compound, symmetry, case, method, frequency of the lowest Γ-point optical mode (negative values denote imaginary frequencies) [1/cm]
GaTa, Cmmm, "+3% uniaxial strain along [010], other dimensions held", GGA-PBE, 17.80